We ran HSE06 on r²SCAN geometries on an O atom (bonded to 2 In and 1 Ga; 2.78 Å from the defect) at interstitial H (charge -1; as H on metal; nearest metals Ga at 1.6 Å, In at 2.1 Å, In at 2.7 Å, Zn at 3.3 Å and In at 3.4 Å) in glassy InGaZnO₄ (remark: such values missed their lab check; a learned potential made the glass; usually not the lowest form at this charge) and found that its ¹⁷O quadrupolar coupling constant C_Q is 4.57 MHz.
When an O atom (bonded to 1 In and 2 Ga; to 1 In, 1 Ga and 2 Zn without the defect; 1.56 Å from the defect) at interstitial H (charge -1; as a hydroxyl; nearest metals Zn at 2.6 Å, Zn at 2.6 Å, Ga at 2.6 Å, Ga at 2.6 Å and In at 2.9 Å) in amorphous In-Ga-Zn oxide (In:Ga:Zn = 1:1:2) is calculated with LAK on r²SCAN geometries (remark: such values missed their lab check; a learned potential made the glass; metals trap two of the electrons, and in HSE06 such forms are almost never as stable as charge +1; includes a lasting rearrangement of the glass), the ¹⁷O quadrupolar coupling constant C_Q is -3.78 MHz.
We ran LAK on r²SCAN geometries on an O atom (bonded to 1 In, 1 Ga and 1 Zn; 3.27 Å from the defect) at interstitial H (charge +1; as a hydroxyl; nearest metals In at 2.6 Å, In at 2.7 Å, In at 2.7 Å, Zn at 2.8 Å and Ga at 3.2 Å) in amorphous In-Ga-Zn oxide (In:Ga:Zn = 2:1:1) (remark: such values missed their lab check; a learned potential made the glass) and found that its ¹⁷O quadrupolar coupling constant C_Q is 5.57 MHz.
We ran LAK on r²SCAN geometries on an O atom (bonded to 1 In and 3 Zn; 2.95 Å from the defect) at interstitial H (charge -1; as a hydroxyl; nearest metals Zn at 2.3 Å, Zn at 2.4 Å, Ga at 2.5 Å, In at 2.7 Å and In at 3.0 Å) in amorphous phase of In-Ga-Zn-O with 1:2:1 cation stoichiometry (remark: such values missed their lab check; a learned potential made the glass; metals trap two of the electrons, and in HSE06 such forms are almost never as stable as charge +1) and found that its ¹⁷O quadrupolar coupling constant C_Q is -1.53 MHz.
We ran LAK on r²SCAN geometries on an O atom (bonded to 3 Ga; 2.53 Å from the defect) at an O vacancy holding one H (charge -1; as H on metal; the missing O was bonded to 1 In and 2 Ga; nearest metals Ga at 1.6 Å, Ga at 2.2 Å, In at 2.5 Å, Ga at 2.7 Å and Ga at 3.5 Å) in amorphous phase of In-Ga-Zn-O with 2:3:1 cation stoichiometry (remark: such values missed their lab check; a learned potential made the glass; it may ionize in a larger cell; metals trap two of the electrons, and in HSE06 such forms are almost never as stable as charge +1) and found that its ¹⁷O quadrupolar coupling constant C_Q is 4.19 MHz.
When an O atom (bonded to 3 In and 1 Zn at 2.06 to 2.18 Å) in amorphous phase of In-Ga-Zn-O with 4:2:3 cation stoichiometry (defect-free, quenched sample 6) is calculated with LAK on r²SCAN geometries (remark: such values missed their lab check; a learned potential made the glass), the ¹⁷O quadrupolar coupling constant C_Q is -2.83 MHz.
When an O atom (bonded to 1 In and 2 Ga; 3.98 Å from the defect) at interstitial H (charge -1; as a hydroxyl; nearest metals Ga at 2.4 Å, Ga at 2.5 Å, Ga at 2.5 Å, Ga at 2.8 Å and In at 2.9 Å) in non-crystalline In-Ga oxide of metal composition In:Ga = 1:1 is calculated with HSE06 on r²SCAN geometries (remark: such values missed their lab check; a learned potential made the glass; it may ionize in a larger cell; metals trap two of the electrons, and in HSE06 such forms are almost never as stable as charge +1; includes a lasting rearrangement of the glass), the ¹⁷O quadrupolar coupling constant C_Q is 3.10 MHz.
When an O atom (bonded to 3 In and 1 Zn at 1.97 to 2.60 Å) in amorphous phase of In-Ga-Zn-O with 3:1:2 cation stoichiometry (defect-free, quenched sample 3) is calculated with r²SCAN (remark: such values missed their lab check; a learned potential made the glass), the ¹⁷O quadrupolar coupling constant C_Q is 3.04 MHz and the quadrupolar asymmetry is 0.21.
When an O atom (of a hydroxyl; neighbours Ga at 1.97 Å (which has 4 O), Zn at 2.09 Å (4 O), In at 2.52 Å (4 O); H at 0.999 Å; 1.0 Å from the defect) at interstitial H (charge -1; as a hydroxyl; nearest metals Ga at 2.4 Å, Zn at 2.6 Å, In at 2.7 Å, In at 2.7 Å and Zn at 3.0 Å) in amorphous phase of In-Ga-Zn-O with 1:3:6 cation stoichiometry is calculated with LAK on r²SCAN geometries (remark: such values missed their lab check; a learned potential made the glass; metals trap two of the electrons, and in HSE06 such forms are almost never as stable as charge +1; the sign means little, as η is near 1), the ¹⁷O quadrupolar coupling constant C_Q is -4.39 MHz and the quadrupolar asymmetry is 0.98.
We ran LAK on r²SCAN geometries on an O atom (bonded to 3 In and 1 Ga; 2.58 Å from the defect) at an O vacancy (charge +2; the missing O was bonded to 4 In; nearest metals In at 2.4 Å, Ga at 2.4 Å, In at 2.6 Å, In at 2.7 Å and In at 2.7 Å) in amorphous phase of In-Ga-Zn-O with 3:1:1 cation stoichiometry (remark: such values missed their lab check; a learned potential made the glass; the structure isn't a minimum in HSE06) and found that its ¹⁷O quadrupolar coupling constant C_Q is 1.79 MHz.
We ran LAK on r²SCAN geometries on an O atom (bonded to 2 Ga and 1 Zn at 1.85 to 2.05 Å) in amorphous phase of In-Ga-Zn-O with 2:2:1 cation stoichiometry (defect-free, quenched sample 1) (remark: such values missed their lab check; a learned potential made the glass) and found that its ¹⁷O quadrupolar coupling constant C_Q is 4.08 MHz.
When an O atom (neighbours Ga at 1.85 Å (which has 4 O), Ga at 1.90 Å (3 O), Ga at 1.93 Å (4 O); 2.2 Å from the defect) at an O vacancy (charge 0; the missing O was bonded to 4 Ga; nearest metals Ga at 1.8 Å, Ga at 2.1 Å, Ga at 2.3 Å, Ga at 2.3 Å and Ga at 3.2 Å) in non-crystalline In-Ga oxide of metal composition In:Ga = 1:2 is calculated with HSE06 on r²SCAN geometries (remark: such values missed their lab check; a learned potential made the glass), the ¹⁷O quadrupolar coupling constant C_Q is 5.94 MHz and the quadrupolar asymmetry is 0.45.